Simulation summary

HISS + transition-state theory with a kT/h prefactor predicts that near-interface oxygen vacancy in a-HfO2/a-InGa3Zn2O8 (0.1 Å into the amorphous HfO2 from interface 2, total charge +1, reaction: H in the O vacancy → the vacancy + H on a nearby anion) (remark: one path at one site in one model; not checked against measurements) has a log10 of the zero-point-corrected forward rate per second (at 125 °C) of -6.2 and a log10 of the zero-point-corrected forward rate per second (at 400 °C) of 1.8.
DFT (LDA) predicts that Si-substituted anatase TiO2 (1 Si on Ti sites per 8 formula units) ((101) epilayer, biaxial strain -2%, SG Cm) (remark: not checked against measurements) has a strain energy relative to the stress-free cell of 21.8 meV per formula unit and a mean in-plane stress (positive if tensile) of -5.3 GPa.
rev-vdW-DF2 predicts that the reaction TiF4* + AlH2* → AlH2F* + TiF3* on the Al-terminated Al3Ti(110) surface (remark: this method puts whole depositions too far uphill) has a reaction energy (each species adsorbed separately) of 0.43 eV.
r2SCAN+rVV10//rev-vdW-DF2 predicts that the reaction Al(iPr-amd)(CH3)* → Al(CH3)* + iPr-amd* on Al-terminated θ-CuAl2(001) (iPr-amd: N,N'-diisopropylacetamidinate) (remark: the same calculation in rev-vdW-DF2 missed its lab check; the saddle has no imaginary mode on a rigid slab) has an activation barrier from the adsorbed reactant of 1.21 eV.
PBEsol ΔSCF on r2SCAN+rVV10 geometries predicts that a surface O atom (bonded to Si, and to Al of the adsorbate; 0.3 Å below the adsorbate-free surface's top heavy atom) beside the adsorbed product of the step O-AlMe(OiPr)* + H2O → O-Al(OH)(OiPr)* + CH4 (earlier: AlMe2(OiPr) monomer binds at O-H and loses Me as CH4) on α-cristobalite SiO2(101) with 4.9 single silanols per nm² (coverage 0.61 per nm²) (remark: its lab check passed, but had no case like this; the product may have lower forms) has a core-level O 1s binding energy (from the vacuum level of the adsorbate-free surface, calibrated to one measured line) of 536.95 eV and a core-level O 1s binding-energy shift (relative to the substrate's own line) of -0.99 eV.
DFT-r2SCAN predicts that a Zn atom (neighbours O at 1.97, 2.02, 2.03, 2.22 and 2.35 Å; H at 1.88 Å; nearest metal Zn at 2.99 Å; 1.88 Å from the defect) at interstitial H (charge 0; as H on metal; nearest metals Zn at 1.8 Å, Zn at 1.9 Å, Zn at 2.9 Å, Zn at 2.9 Å and Ga at 3.2 Å) in amorphous multicomponent oxide with In, Ga and Zn cations in a mole ratio of 1:1:4 (remark: a learned potential made the glass; the isotropic part lacks core polarization; this form is never the stable one in HSE06) has an isotropic ⁶⁷Zn hyperfine coupling of -37.7 MHz, a principal ⁶⁷Zn hyperfine value (smallest in size) of -28.7 MHz, a principal ⁶⁷Zn hyperfine value (middle in size) of -36.5 MHz and a principal ⁶⁷Zn hyperfine value (largest in size) of -47.8 MHz.
a collision-limit estimate on ωB97M(2)//PBE0-D3(BJ) predicts that the gas-phase reaction SbH2Et → SbH2 + Et (remark: not checked against measurements) has a log10 of an upper bound on the high-pressure rate constant in s⁻¹ (200 °C) of -6.5, a log10 of an upper bound on the high-pressure rate constant in s⁻¹ (300 °C) of -2.1 and a log10 of an upper bound on the high-pressure rate constant in s⁻¹ (400 °C) of 1.0.
RPBE ΔSCF on r2SCAN+rVV10 geometries predicts that an O atom (bonded to W, and to Al and Ru of the surface) of intact adsorbed WOCl4 on pristine RuAl (110) facet (surface coverage 1.00 nm⁻²) (remark: its lab check passed, but had no case like this; at best metastable, as a reacted form is lower) has a core-level O 1s binding energy (from the Fermi level, calibrated to one measured line) of 530.81 eV.
PBEsol on HSE06 geometries gives the mean line of the regular Si atoms inside the amorphous SiO2 on the channel's upper face in a stack of La-doped HfO2/SiO2 on Si(001) (remark: one small model of the interface; the frozen core made Si's shifts 12% too large in test molecules) a standard deviation over atoms of the initial-state Si 2p shift of 0.25 eV.
optB88-vdW//rev-vdW-DF2 predicts that the reaction Mo((CH3)3CN)2(N(CH3)2)2* → Mo((CH3)3CN)2(N(CH3)2)* + N(CH3)2* on Mo(110) precovered with 3.4 C2H5 per nm² (1.75 nm² of surface per periodic cell) (remark: the same calculation in rev-vdW-DF2 missed its lab check on clean surfaces' barriers; the layer rearranges into a higher form than its reference, and a lower one may exist; the barrier may be too high, as the path starts above the reactants' lowest state) has an activation barrier from the adsorbed reactant of 0.51 eV.
CCSD(T)//ωB97X-D3(BJ) gives gas-phase ligand exchange between TiCl4 and SiH2Cl2 to form TiHCl3 and SiHCl3 (remark: not checked against measurements; part of the path wasn't followed, so the barrier may be higher; its basis overbinds saddles with such heavy atoms, so the barrier is probably too low) a transition-state enthalpy at 298 K (relative to the separated reactants, singlet path) of 112.6 kJ/mol.
ωB97M-V//r2SCAN+rVV10 gives the reaction N-H* + SiMe3(OMe) → N-SiMe3* + MeOH (SiMe3(OMe) = methoxytrimethylsilane) on amorphous Si3N4 surface with 4.3 NH2 nm⁻² and 4.3 NH nm⁻² (cell footprint 1.16 nm²) (remark: not checked against measurements; its edge-sharing tetrahedra may be unusually reactive; one patch of a glass that a learned potential made; the slab has a lower form) a reaction energy (from the separated reactants to the adsorbed products) of -0.26 eV, a reaction energy (from the separated reactants to the separated products) of 0.10 eV and a desorption energy of the gaseous product of 0.36 eV.
optB88-vdW//r2SCAN+rVV10 predicts that the reaction HfCp2Cl2 → HfC10H8Cl* + H* + H* + Cl* (in which further bonds part too; HfCp2Cl2 = dichlorobis(cyclopentadienyl)hafnium) on bare W(110) (1.13 nm² cell) (remark: not checked against measurements; other bonds change too) has a reaction energy (from the separated reactants to the adsorbed products, with the surface annealed) of -4.96 eV.
DFT-r2SCAN gives an O atom (bonded to 3 In and 1 Ga at 2.02 to 2.29 Å) in non-crystalline InGaZnO4 (no defects, quench #4) (remark: such values missed their lab check; a learned potential made the glass) a quadrupole coupling C_Q of ¹⁷O of -1.36 MHz and a field-gradient asymmetry η of 0.45.
r2SCAN+rVV10 gives wurtzite GaN co-doped with Li (12.5% of cation sites) and Zr (25% of cation sites) (zero stress, one Ga30Zr12Li6N48 special quasirandom structure (SQS)) an effective coordination number of N of 3.8 and a mean bond length of N of 1.994 Å.
ωB97M-V//ωB97X-D3(BJ) gives gaseous Mo(PMe3)⁻ (sextet, anion of: (trimethylphosphine)molybdenum) (remark: the quartet is spin-contaminated, so the true gap may differ much) an electronic energy of the quartet relative to the sextet of 0.39 eV.